NaTl₂U₃Se₈ (R3m)
functional: r²SCAN+rVV10
formation energy per atom: -1.2 eV/atom

La₇Ru₂Sn₂ (Imm2)
functional: r2SCAN meta-GGA
formation energy per atom: -0.5 eV/atom

Ga₂GeSe₄ (Cccm)
functional: r2SCAN meta-GGA
formation energy per atom: -0.4 eV/atom

RhGaGe₂ (Cmcm)
functional: r2SCAN meta-GGA
formation energy per atom: -0.2 eV/atom

Ba₄Co₂S₄I₅ (I4/m)
functional: r²SCAN+rVV10
formation energy per atom: -1.7 eV/atom

Na₂Fe(CO₃)(SO₄) (P2₁/m)
functional: r²SCAN+U
formation energy per atom: -1.8 eV/atom

Hf₂VCo₃ (R-3m)
functional: r2SCAN meta-GGA
formation energy per atom: -0.3 eV/atom

Pd3Te8 (R-3)
functional: r²SCAN+rVV10
formation energy per atom: -0.3 eV/atom

KSrBi (Pnma)
functional: r²SCAN+rVV10
formation energy per atom: -0.9 eV/atom

ZrTiRh₂ (P4/mmm)
functional: r2SCAN meta-GGA
formation energy per atom: -0.8 eV/atom

Na₂PaUO₆ (P2₁/c)
functional: r2SCAN meta-GGA
formation energy per atom: -3.2 eV/atom

CaInTaO₅ (C2/c)
functional: r2SCAN meta-GGA
formation energy per atom: -2.7 eV/atom

Mg₃Zr₄ (P6₃/m)
functional: r2SCAN meta-GGA
formation energy per atom: 0.0 eV/atom

RbCdInCl₆ (P312)
functional: r²SCAN+rVV10
formation energy per atom: -1.7 eV/atom

AcSbOS₂ (P4/nmm)
functional: r²SCAN+rVV10
formation energy per atom: -1.9 eV/atom

Pt₅Cu₇ (P2)
functional: r2SCAN meta-GGA
formation energy per atom: -0.2 eV/atom